vacancy-ordered double perovskite cesium hexaiodotitanate (temperature: 300, carriers: electrons, doping: 19) was studied in AMSET in r2SCAN with spin-orbit coupling, where its electron mobility at 300 K (AMSET) equals 2 cm² V⁻¹ s⁻¹, its n-type Seebeck coefficient S (10¹⁹ cm⁻³, 300 K, AMSET) equals -474 uV/K and its peak n-type thermoelectric power factor S²σ at 300 K from AMSET equals 13.8 μW/(cm K²).